Compound & Space group & System & Theory & Result & experimental value \\
\hline
alpha-Pt$_2$Si & - & - & DFT-r2SCAN & density 15.00 g/cm³; energy above the convex hull of competing phases -72 meV per atom; energy of cohesion 6.09 eV atom⁻¹; density of states at the Fermi energy 0.23 per eV per atom & density = 16.268 g/cm³ (X-ray) \\
hexagonal Be$_3$PbO$_4$ & No. 190 & - & DFT-r2SCAN & ΔE$_f$ -2.43 eV atom⁻¹ & - \\
Al2P2SeS7 & P-4 & - & HSE06+D3 & calculated smallest direct gap 2.93 eV; density 2.69 g/cm³ & - \\
LaMoB4 & Cmmm & - & r²SCAN+rVV10 & density 6.66 g/cm³; energy above the convex hull of competing phases 44 meV per atom; energy of cohesion 6.44 eV atom⁻¹; density of states at the Fermi energy 0.03 per eV per atom & - \\
Ti2Mo4CoAl & R-3m & (11-23) surface & DFT-r2SCAN & surface energy 2.71 J m⁻² & - \\
trigonal Ir$_2$SrP$_2$ & No. 154 & - & DFT-r2SCAN & density 9.54 g/cm³; energy above the convex hull of competing phases -100 meV per atom; energy of cohesion 5.60 eV atom⁻¹ & - \\
tetragonal Re$_4$Ta$_4$C(111) & No. 123 & - & DFT-r2SCAN & surface energy 3.28 J m⁻² & - \\
orthorhombic ZnCdBaAs$_2$ & No. 67 & - & r²SCAN+rVV10 & modulus of rigidity 24 GPa; modulus of elasticity 63 GPa & - \\
dimorphite (As$_4$S$_3$) & - & - & r²SCAN+rVV10 & bulk modulus K 11 GPa & bulk modulus = 17 GPa (dimorphite, isothermal, static compression) \\
cubic Al$_{16}$Co$_7$Ti$_6$ & No. 225 & - & DFT-r2SCAN & maximum magnetic moment on an individual atom 0.32 μB; μ$_{0M}$ 0.11 T; magnitude of the spin polarization at the Fermi level 51 % & - \\
Pd2PBr & P-4m2 & - & DFT-HSE06 & average volume per atom 20.1 A^3/atom & - \\
LiLu15Ti7WO40 & P1 & - & r²SCANh & calculated band-gap energy 3.54 eV & - \\
orthorhombic SnAl$_3$ZnAs$_5$ & No. 21 & - & DFT-HSE06 & calculated band-gap energy 1.20 eV & - \\
VO2 & P42nm & - & DFT-r2SCAN & Wulff-averaged surface energy 0.52 J m⁻²; relative area of the most exposed facet family in the Wulff construction 80 %; flatness of the equilibrium crystal shape 1; elongation of the Wulff polyhedron 2.86; sphericity of the Wulff shape 0.76; 5 nm particle formation energy -2.579 eV atom⁻¹ & - \\
Rb3Sc8S12 & P2/m & - & r²SCAN+rVV10 & bulk modulus K 53 GPa & - \\
Ni5Cd2GeB2 & P4/mbm & - & DFT-r2SCAN & ΔE$_f$ -0.12 eV atom⁻¹ & - \\